Simulation summary

compound & case & theory & remark & result \\
\hline
gaseous CuCp(NCMe) & name: (acetonitrile)(cyclopentadienyl)copper & binary-encounter-Bethe (BEB) theory on G0W0 levels//ωB97X-D3(BJ) & not checked against measurements & total electron-impact ionization cross section at the peak 23.7 Å²; position of the maximum in the electron ionisation cross-section 82 eV \\
gaseous MnO & name: manganese monoxide & binary-encounter-Bethe (BEB) theory on G0W0 levels//ωB97X-D3(BJ) & not checked against measurements & total electron-impact ionization cross section at the peak 6.19 Å²; position of the maximum in the electron ionisation cross-section 89 eV \\
gaseous LiCp & name: (cyclopentadienyl)lithium & binary-encounter-Bethe (BEB) theory on G0W0 levels//ωB97X-D3(BJ) & this method missed its lab check & total electron-impact ionization cross section at the peak 14.6 Å² \\
gaseous SbO2(OH) & name: hydroxodioxoantimony & binary-encounter-Bethe (BEB) theory on Hartree-Fock orbitals with an ωB97M-V threshold & this method missed its lab check & total electron-impact ionization cross section at the peak 7.74 Å² \\
gaseous MoCl3(NH2) & name: amidotrichloromolybdenum & binary-encounter-Bethe (BEB) theory on G0W0 levels//ωB97X-D3(BJ) & not checked against measurements & total electron-impact ionization cross section at the peak 18.3 Å²; position of the maximum in the electron ionisation cross-section 70 eV \\
gaseous YMe2 & name: dimethylyttrium & binary-encounter-Bethe (BEB) theory on G0W0 levels//ωB97X-D3(BJ) & not checked against measurements & total electron-impact ionization cross section at the peak 13.4 Å²; position of the maximum in the electron ionisation cross-section 60 eV \\
gaseous C2F3Br & name: bromotrifluoroethylene & binary-encounter-Bethe (BEB) theory on G0W0 levels//ωB97X-D3(BJ) & this method missed its lab check & total electron-impact ionization cross section at the peak 10.4 Å² \\
gaseous CHF2CF2 & name: 1,1,2,2-tetrafluoroethyl radical & binary-encounter-Bethe (BEB) theory on G0W0 levels//ωB97X-D3(BJ) & this method missed its lab check & total electron-impact ionization cross section at the peak 8.16 Å² \\
gaseous InF3(NHMe2) & name: (dimethylamine)trifluoroindium & binary-encounter-Bethe (BEB) theory on G0W0 levels//ωB97X-D3(BJ) & this method missed its lab check & total electron-impact ionization cross section at the peak 15.4 Å² \\
gaseous BF3(OH2) & name: aquatrifluoroboron & binary-encounter-Bethe (BEB) theory on Hartree-Fock orbitals with an ωB97M-V threshold & this method missed its lab check; its ionization threshold is unsure & total electron-impact ionization cross section at the peak 6.38 Å² \\
gaseous VCl3(NEt2) & name: trichloro(diethylamido)vanadium & binary-encounter-Bethe (BEB) theory on Hartree-Fock orbitals with an ωB97M-V threshold & not checked against measurements; its ionization threshold is unsure & total electron-impact ionization cross section at the peak 23.5 Å²; position of the maximum in the electron ionisation cross-section 77 eV \\
gaseous N2H & name: diazenyl radical & binary-encounter-Bethe (BEB) theory on G0W0 levels//ωB97X-D3(BJ) & this method missed its lab check & total electron-impact ionization cross section at the peak 3.70 Å² \\
gaseous Mo(CO)2(PF3) & name: dicarbonyl(trifluorophosphine)molybdenum & binary-encounter-Bethe (BEB) theory on G0W0 levels//ωB97X-D3(BJ) & not checked against measurements & total electron-impact ionization cross section at the peak 18.7 Å²; position of the maximum in the electron ionisation cross-section 88 eV \\
gaseous SiI2 & name: diiodosilylene & binary-encounter-Bethe (BEB) theory on Hartree-Fock orbitals with an ωB97M-V threshold & this method missed its lab check & total electron-impact ionization cross section at the peak 14.1 Å² \\
gaseous InMe3(OMe2) & name: (dimethyl ether)trimethylindium & binary-encounter-Bethe (BEB) theory on Hartree-Fock orbitals with an ωB97M-V threshold & this method missed its lab check & total electron-impact ionization cross section at the peak 20.7 Å² \\
gaseous OiPr & name: isopropoxyl radical & binary-encounter-Bethe (BEB) theory on G0W0 levels//ωB97X-D3(BJ) & this method missed its lab check & total electron-impact ionization cross section at the peak 9.97 Å² \\